Calculated properties

bare NiSi(010), in the setting Pnma, whose b is the shortest axis, surface Si atom (bonded to 4 Ni and Si, and to F and Mo of the adsorbate; 0.1 Å above the adsorbate-free surface's top heavy atom) beside reacted MoF6 (split into F4Mo (on Ni and Si) and 2 × F (on Si)), coverage 0.89 per nm²; PBEsol ΔSCF on r2SCAN+rVV10 geometries (remark: its lab check passed, but had no case like this; the thin slab distorts; the surface is metastable, as it has a lower form; other products may be lower); Si 2p3/2 binding energy (referenced to the Fermi level, calibrated to one measured line): 100.06 eV; Si 2p3/2 core-level shift with respect to the substrate line: 0.30 eV
the gas-phase reaction InMe2(OiPr) + H2O → InMe2(OH) + iPrOH; r2SCAN-D4//PBE0-D3(BJ) (remark: not checked against measurements; the saddle lies below the separated products; the reactants first form a complex; the barrier from the reactants' complex may be much higher); Δ‡H (one step, 298 K, from separated reactants): -68.8 kJ/mol
F at the Σ3 (112)[1-10] symmetric tilt grain boundary in fcc Cu, substituting for Cu on the boundary plane, one solute atom per 0.63 nm²; DFT-r2SCAN (remark: this method missed its lab check); E_seg vs. substitutional solute in bulk Cu (E_seg < 0: segregation favored): -0.47 eV
Si(100)-(2×1), with one Cl on each dimer atom, surface Si atom (bonded to 3 Si, and to N of the adsorbate; 2.0 Å below the adsorbate-free surface's top heavy atom) beside intact adsorbed imidazole, coverage 0.85 per nm²; HSE06 ΔSCF on r2SCAN+rVV10 geometries (remark: a bond of the surface opens); Si 2p3/2 core-electron binding energy (CEBE) from the adsorbate-free substrate's vacuum level on a scale anchored to one measured line: 106.10 eV; Si 2p3/2 core-level shift with respect to the substrate line: 1.03 eV
CH3CH adsorbed on NiAl(110) exposing both Al and Ni atoms; r2SCAN+rVV10//rev-vdW-DF2 (remark: the same calculation in rev-vdW-DF2 missed its lab check); E_form using CH4 gas and H2 gas as references: 2.23 eV
aqueous cleavage of the B-N bond of B(OH)2-NHBH2 (a cluster model of boron nitride) by HF2⁻, 3 further explicit waters, etchant at 1 mol/L, associative path; r2SCAN-D4/SMD//B3LYP-D4 (remark: this method missed its lab check; the change with temperature is unreliable); base-10 logarithm of the per-bond Eyring rate in s⁻¹ at 80 °C and an etchant concentration of 1 mol L⁻¹: 3.0
Si0.5Ge0.5(100) 2×1 with a single F bonded to each dimer atom, etch step (*Ge)2GeF2 + HF(g) → (*Ge)GeF3 + *GeH (HF breaking the Ge-Ge back bond; once the site has reacted with 1 F2), 1.22 nm² cell; HSE06-D3(BJ)//r2SCAN+rVV10 (remark: not checked against measurements; one random arrangement of the alloy); binding energy of the reactant on the surface before reaction (negative if bound): -0.43 eV; product energy with respect to the separated reactants: 0.13 eV
amorphous InGaZnO4 (bare surface), etch step *ZnBr + HBr(g) → *ZnBr-Br + H (on 1 O) (HBr splitting its H-Br bond; once the site has reacted with 1 HBr), at a site with one Zn that starts bonded to O at 1.95, O at 2.03, O at 2.04 and Br at 2.41 Å, 1.16 nm² cell; transition-state theory on HSE06-D3(BJ)//r2SCAN+rVV10 (remark: not checked against measurements; a barrierless path may exist; one patch of a glass that a learned potential made); log₁₀[r(1 Torr, 600 °C)/s⁻¹] for reaction from the gas phase (r per free site): 4.2
interstitially incorporated Mo in amorphous Si4O5N2, charge 0, mean over cells' lowest sites; DD-PBE0 on r2SCAN geometries (remark: not checked against measurements; a learned potential made the glass); solution energy relative to an isolated Mo atom: -2.37 eV
splitting of CCHCHC(C)CHC* into co-products CCHCHCC* and CHC* on the (211) face of rhodium; harmonic transition-state theory on rev-vdW-DF2 (remark: this method missed its lab check on barriers); lg(k_fwd/s⁻¹) at 200 °C: 2.1; lg(k_fwd/s⁻¹) at 300 °C: 4.1; lg(k_fwd/s⁻¹) at 400 °C: 5.5; lg(k_rev/s⁻¹) at 300 °C, site-normalised, unit coverages: -1.1
monoclinic HfO2 (P21/c), Ti on Hf's site, neutral; DFT-r2SCAN; off-center displacement of Ti: 0.08 angstrom
amorphous SiO2 with 4.1 OH per nm², band of the O-H stretch of hydrogen-bonded OH bonded to Si (the higher in wavenumber of 2 such; 2 modes per cell) at the reacting site after the step O-H* + SiMe3Cl → O-SiMe3* + HCl, 1.5 nm² cell; rev-vdW-DF2 (remark: one small patch, and a learned potential made the glass; the product may have lower forms); mean bond length ⟨r⟩ of the stretching bonds: 0.985 angstrom
Hf(NMe2)4 adsorbed on 4H-SiC(0001), with one OH on each top Si atom, coverage 1.02 per nm², intact; rev-vdW-DF2//r2SCAN+rVV10 (remark: not checked against measurements; an idealized termination; at best metastable, as a reacted form is lower in r2SCAN+rVV10); binding energy to the surface (negative if bound): -0.69 eV
GaAs (F-43m), recoiling As atom, bonded to 4 Ga, 144-atom cell at 0 K, kicked about 3° off [100], 52° from pointing at a bonded neighbour, on a line that passes 1.9 Å from the Ga atom 4.3 Å ahead, one trajectory after a recoil of 13.1 eV; DFT-r2SCAN (remark: not checked against measurements); trajectory's peak potential energy above that of the defect-free crystal: 11.16 eV
hcp-Ru STGB (20-21)[1-210] with Al solute, substituting for Ru 2.2 Å from the boundary plane, one solute atom per 0.72 nm²; DFT-r2SCAN (remark: this method missed its lab check); E_seg vs. substitutional solute in bulk Ru (E_seg < 0: segregation favored): -0.25 eV
N_i at the Σ5 (210)[001] STGB of CsCl-type RuAl, one solute atom per 1.19 nm²; DFT-PBEsol (remark: not checked against measurements); E_seg at the most stable site, relative to a bulk RuAl interstitial site (negative = bound): -0.16 eV
amorphous 5:1:3 indium-gallium-zinc oxide, O atom (of those within 4 Å) whose 1s level changes most at interstitial H (charge -1); r2SCAN ΔSCF (remark: not checked against measurements; a learned potential made the glass; some sites include a lasting rearrangement of the glass; most sites probably have a lower form); 1σ spread of the O 1s core-level binding-energy shift over 16 sites: 0.37 eV
amorphous 1:2:1 indium-gallium-zinc oxide, O atom (bonded to 1 In, 1 Ga and 2 Zn at 1.89 to 2.15 Å), defect-free, quenched sample 2; HSE06 on r2SCAN geometries (remark: such values missed their lab check; a learned potential made the glass); ¹⁷O C_Q: -3.31 MHz
wurtzite-type ZnO(10-10), clean surface, top Zn atom (originally bonded to 3 O) carrying 2 Cl and 1 PMe3 (the surface has 2 H on its O atoms), 1.34 nm² cell; r2SCAN+rVV10 (remark: a state may be metastable); Zn Bader charge: 1.08 e; Σq_Bader over the ligands: -0.99 e; outward atomic displacement of Zn: 2.08 angstrom; d_min(Zn–surface): 1.91 angstrom; residual coordination number of the Zn atom to the surface: 1
Be and Si co-doped wurtzite AlN (8.33% and 8.33% of cation sites, respectively), stress-free, one quasi-random Al40Be4Si4N48 cell, single domain; r2SCAN+rVV10; frozen-ion piezoelectric stress coefficient e33: -0.44 C/m²; piezoelectric tensor component e33, internal-displacement contribution: 1.86 C/m²; clamped-ion elastic stiffness C33: 488 GPa
clean In0.5Ga0.5P(110), reaction AsH3(g) → AsH2* + H* (dissociative adsorption; AsH2 goes to the Ga atom and H to the P atom) at two bonded surface atoms (bare Ga and bare P), 1.36 nm² cell; transition-state theory on ωB97M-V//r2SCAN+rVV10 (remark: r2SCAN+rVV10 missed its lab check on barriers; one random arrangement of the alloy); log10 of the gas-surface reaction rate in s⁻¹ per free site at a reactant gas pressure of 1 Torr and 400 °C: -2.9; log10 of the gas-surface reaction rate in s⁻¹ per free site at a reactant gas pressure of 1 Torr and 550 °C: -1.8; log10 of the gas-surface reaction rate in s⁻¹ per free site at a reactant gas pressure of 1 Torr and 700 °C: -1.1; log10[k(400 °C)/s⁻¹], starting from the adsorbed state: 2.8; log10[k(550 °C)/s⁻¹], starting from the adsorbed state: 4.5; log10[k(700 °C)/s⁻¹], starting from the adsorbed state: 5.8
B incorporated interstitially just under the mixed Al–Sc termination of Al3Sc(111), 1.1 B atoms/nm², most stable site up to 2.15 Å deep; rev-vdW-DF2 (remark: a host atom moved far off its site); lowest of the three B normal-mode frequencies in a rigid host: 270 cm-1; median of the three boron vibration frequencies in the rigid-lattice approximation: 274 cm-1; B vib. freq. (fixed host, max. of 3 modes): 518 cm-1
niobium hemicarbide (Nb2C) (P-3m1, trigonal), r2SCAN structure; r2SCAN + Boltzmann transport with a constant mean free path (remark: this method missed its lab check; the lattice has imaginary phonons at 295 K in one or more functionals); weak-field ordinary Hall coefficient at 295 K with the magnetic field along the a axis: -18.7 ×10⁻¹⁰ m³/C; ordinary part of the weak-field Hall coefficient at 295 K for H//c (R_H < 0 if electron-like): -16.0 ×10⁻¹⁰ m³/C; ordinary R_H at 295 K (low-field limit, directional average, negative if electron-like): -17.8 ×10⁻¹⁰ m³/C
gas-phase reaction Cu(OEt) → CuH + MeCHO; transition-state theory on CCSD(T)//PBE0-D3(BJ) (remark: not checked against measurements); log10[k∞(200 °C)/s⁻¹]: 2.6; log10[k∞(300 °C)/s⁻¹]: 4.4; log10[k∞(400 °C)/s⁻¹]: 5.8